DFT-PBE gives MgBe3O4 (space group P3m1, #156) an ε_s of 8.7. DFT (LDA) gives rock-salt zirconium nitride a DOS near E_F (about ±0.4 eV) of 0.318 states/eV per atom. HSEsol gives the (010) surface plane of ordered Cd0.4Hg0.6Se0.4Te0.6 (space group Cm, #8) (6.9 Å film) a calculated minimum direct band gap of 1.663 eV. DFT-PBE predicts that ordered Al1.5Ga0.5BP3 (space group Pm, #6) has a density ρ of 2.822 g/cm3, a mean nearest-neighbour (NN) spacing of 2.161 Å, a cell parameter a of 6.436 Å, a length of lattice vector b of 3.635 Å, a c-axis lattice parameter of 9.011 Å and a cell angle beta (conventional cell) of 91.52 deg. DFT-PBE gives YLuV2O8 (space group I-4m2) a softest optical mode frequency at q = 0 (negative if unstable) of 100.9 cm⁻¹ and an orientationally averaged electronic relative permittivity ε_r,∞ of 4.260. r2SCAN+SOC gives the neutral point defect V_{Ta} in ordered Ta0.5Nb0.5Ru3 (space group C2/m, #12) (32-atom cell) a DOS near E_F (about ±0.4 eV) of 1.082 states/eV per atom. EAM (force field) predicts that ordered Mo0.5W1.5Pt3Au3 (space group I4mm, #107) has a V/N of 16.7 Å3/atom. DFT-PBEsol predicts that the (11-20) surface plane of KSbO3 (potassium metaantimonate) (space group R-3, #148) (8.1 Å film) has an electron affinity χ of 4.08 eV. DFT-PBE gives a 2D sheet of ordered W0.5Mo0.5SeTe a hole effective mass (harmonic mean over directions) of 0.662 m_e. DFT-PBE gives the (010) surface plane of FeNiB2 (space group P2_1/m, #11) (6.0 Å film) a WF of 5.35 eV. DFT-r2SCAN predicts that the (001) surface of Ti (space group Fm-3m) (16.2 Å film) has a WF of 4.09 eV. Measurements on Ti (P63/mmc) find a work function of 4.09 eV (thermionic emission). HSE03 gives the neutral point defect V_{P} in Y2PF3 (space group Cmmm, #65) (24-atom cell) a calculated HOMO-LUMO gap of 0.000 eV. DFT-PBE gives CuBS2 (space group I-42d) (remark: doubtful: it includes the strain energy of another functional's geometry) a ΔE_f of -0.34 eV atom⁻¹. DFT-PBEsol gives the (11-20) surface plane of ordered AlP0.5As0.5 (space group R3m, #160) (5.9 Å film) a surface energy σ of 0.94 J m-2. DFT-PBE predicts that the point defect Sb_{S} in B2S2Te (space group I4_1md, #109) (1 in 12) (remark: doubtful) has a net spin magnetic moment per cell of 0.337 μB and a maximum atom-resolved spin moment of 0.049 μB. DFT-r2SCAN gives Ti2VMoN2 (space group Imm2) a cell parameter a of 4.031 Å, a length of lattice vector b of 4.253 Å, a c-axis lattice parameter of 8.345 Å, a density ρ of 6.282 g/cm3, a mean nearest-neighbour (NN) spacing of 2.009 Å and a min. internuclear distance of 1.941 Å. DFT-PBE predicts that Mg3Cu5 (space group Amm2, #38) (remark: doubtful: the k-mesh, or the interpolation on it, may be too coarse) has a DOS near E_F (about ±0.2 eV) of 0.301 states/eV per atom. DFT-PBE gives the (110) surface of NiFe (space group P4/mmm) (5.1 Å film) a total magnetic moment per atom of 1.78 Bohr magnetons per atom. DFT-PBEsol predicts that a neutral Ge vacancy (next to 1 Si and 3 Sn) in SnSiGe2 (space group R3m) (28-atom cell, from the pure elements) (remark: doubtful: it includes the strain energy of another functional's geometry) has a formation energy E_f of 1.52 eV. DFT-PBEsol gives the neutral point defect V_{Li} in Ag2LiCl2Br (space group P3m1, #156) (24-atom cell) a mean radial shift ⟨Δr⟩ of the defect's first neighbours (negative if inward) of 0.099 Å and a max. displacement of host atoms of 0.124 Å. DFT-PBEsol predicts that the (10-10) surface plane of Zr2TiN3 (space group P-3m1, #164) (10.9 Å film) has a DOS near E_F (about ±0.2 eV) of 0.379 states/eV per atom. HSEsol predicts that a (001) film of InI (about 12 Å thick, with Tl for the outermost In) has an electron affinity χ of 3.40 eV. PET-OMat-S (machine-learned potential) gives ordered Sn0.2Si0.8C (space group R3m, #160) a Hill shear modulus of 150.9 GPa, a Young's modulus (Voigt–Reuss–Hill average) of 353.1 GPa, a second-order elastic constant C11 of 385.2 GPa, a second-order elastic constant C12 of 82.51 GPa, a second-order elastic constant C13 of 51.16 GPa and a second-order elastic constant C33 of 469.4 GPa. DFT-PBEsol predicts that the (110) surface plane of B2 MgSc (space group Pm-3m, #221) (7.6 Å film) has a total density of states (TDOS) at E_F of 1.386 states/eV per atom. r2SCAN+rVV10 gives a 2D sheet of 3R-niobium disulfide (1 layer) a WF of 6.23 eV. r2SCAN+D3(BJ) gives a 2D sheet of ZnCl2 (zinc chloride) (space group P4_2/nmc, #137) (2 layers) an electron affinity χ of 3.35 eV. PBE+D3(BJ) predicts that Janus PtSSe (space group P3m1) has a ΔE_f of -0.42 eV atom⁻¹. DFT-PBEsol gives Pb4Te3Se (space group Pmmm) a calculated VBM–CBM gap of 0.22 eV. DFT (LDA) predicts that the (001) surface plane of α-cristobalite germanium dioxide (7.3 Å film) has an ionisation energy of 8.10 eV. DFT-PBEsol predicts that the neutral point defect V_{Ga} (site 2 of 4) in ordered Ga0.5Al0.5As0.375Sb0.625 (space group P1, #1) (32-atom cell, from the pure elements) (remark: doubtful: it includes the strain energy of another functional's geometry) has a formation energy E_f of 2.55 eV. SevenNet-l3i5 (machine-learned potential) predicts that Zn4SSeTe2 (space group P3m1) has an incompressibility of 50 GPa. HSE06@PBE predicts that ordered Cs0.25Rb0.75Cl0.5Br0.5 (space group I4/mmm, #139) has a calculated VBM–CBM gap of 5.57 eV.